ωB97M-V//ωB97X-D3(BJ) run on gaseous GeHI3, name: triiodogermane (remark: not checked against measurements; probably a little low, as the bonds to iodine come out too short) finished: vertical electron affinity EA_v = 1.07 eV, VDE (anion) = 2.91 eV
ωB97M-V//ωB97X-D3(BJ) run on gaseous TaO, name: tantalum monoxide (remark: not checked against measurements; includes a large, rough spin-orbit shift) finished: vertical electron affinity EA_v = 0.74 eV, adiabatic electron affinity (AEA) = 0.79 eV, VDE (anion) = 0.87 eV
PBE0-D3(BJ)//ωB97X-D3(BJ) run on gaseous ZrI2, name: zirconium diiodide (remark: not checked against measurements; probably a little low, as the bonds to iodine come out too short) finished: vertical electron affinity EA_v = 1.37 eV
CCSD(T)//ωB97X-D3(BJ) run on gaseous GeClI, name: chloroiodogermylene (remark: not checked against measurements; probably a little low, as the bonds to iodine come out too short) finished: vertical electron affinity EA_v = 1.43 eV, VDE (anion) = 1.82 eV